Simulation summary

crystal; symmetry; theory; result
SrLaMnTiO6; P1; HSE06; computed lowest direct bandgap 2.78 eV
BaMg4In2; R-3m; r2SCAN; "barium 5d density of states at the Fermi energy per eV per barium atom 0.77; indium 5s density of states at the Fermi energy per eV per indium atom 0.019; indium 5p density of states at the Fermi energy per eV per indium atom 0.57"
Li5Fe3O2F10; No. 1; r2SCAN+U; "m*_DOS (electrons) 31 mₑ; CB effective density of states at 300 K 4.3e+21 cm⁻³; ΔE to next CB (same spin) 0.01 eV; separation between the spin-up and spin-down conduction band minima 0.56 eV; hole mass 3.6 mₑ; valence-band density-of-states effective mass 3.5 mₑ"
Ni4ZnSb; No. 12; r2SCAN; "plasma frequency ωp 5.07 eV; √⟨v_F²⟩ 4.42 ×10⁵ m/s; ρ·λ 9.06 ×10⁻¹⁶ Ω m²; smallest principal plasma frequency 4.30 eV; max. plasma freq. 5.46 eV; ρλ along the most favorable axis 8.21 ×10⁻¹⁶ Ω m²"
MgPd4In3; No. 139; r2SCAN; "unscreened free-carrier plasma energy ħω_p 7.67 eV; unscreened plasma energy (minimum over polarisation directions) 7.54 eV; first (lowest) plasmon energy 11.72 eV; LSPR quality factor −ε′/ε″ (λ = 633 nm) 2.0; solar energy absorption of an opaque layer 27 %; visible transmittance T_vis at a film thickness of 10 nm 61 %"
DyPaMoO6; No. 102; r2SCAN; conduction-band effective mass 12.00 mₑ
Sr2Au4Zn3Ga; No. 115; r2SCAN; "imaginary part of the interband dielectric function at 0.5 eV 106; imaginary part of the interband dielectric function at 0.75 eV 64; imaginary part of the interband dielectric function at 1 eV 40; imaginary part of the interband dielectric function at 1.25 eV 32; imaginary part of the interband dielectric function at 1.5 eV 24; imaginary part of the interband dielectric function at 2 eV 17"
CrNi2Cu; No. 123; r2SCAN; "imaginary part of the interband dielectric function at 3 eV 17; imaginary part of the interband dielectric function at 5 eV 6.8"
Ba3Pd4Zn4; No. 217; r2SCAN; "reflectance at a wavelength of 450 nm 44 %; reflectance at a wavelength of 550 nm 46 %; reflectance at a wavelength of 633 nm 43 %; reflectance at a wavelength of 650 nm 43 %"
Ti3Ni4As4; No. 6; r2SCAN; "As 4p electron count per atom (filled states) 3.9; occupied As 4p band centre relative to EF -4.55 eV"
YNi2Zn10; Cmcm; r2SCAN; "avg. Bader charge (Y) 1.66 e; avg. Bader charge (Ni) -0.50 e; avg. Bader charge (Zn) -0.07 e"
SrMg3Au; No. 11; r2SCAN; "main component Vzz of the EFG tensor at Sr -3.46 ×10²¹ V/m²; Sr-site field-gradient asymmetry parameter 0.47; Sr quadrupolar coupling constant CQ (absolute value) 25.5 MHz; highest-frequency Sr NQR line 4.17 MHz"